DFT results

formula & case & theory & remark & adsorption energy, defined as E(adsorbate/surface) − E(surface) − E(free adsorbate) [eV] \\
\hline
HfF4 on dehydrated amorphous SiO2 with strained, exposed Si and 1.4 free OH/nm² & undissociated, 0.69 molecules/nm² & rev-vdW-DF2//r2SCAN+rVV10 & the same calculation in r2SCAN+rVV10 missed its lab check; partly dissociated, with a bond stretched by over 18%; one small patch, and a learned potential made the glass; the surface is metastable, as it has a lower form; at best metastable, as a reacted form is lower in r2SCAN+rVV10 & -2.04 \\